Simulation summary

NdAsO4 in P21/c was studied in HSE06 (remark: 4f levels left out), where its calculated minimum direct energy gap equals 6.34 eV and its calculated band gap including spin-orbit coupling equals 6.27 eV.
NaMg4V3O12 in I-42d was studied in r2SCAN, where its elastic shear modulus equals 58 GPa and its E equals 149 GPa.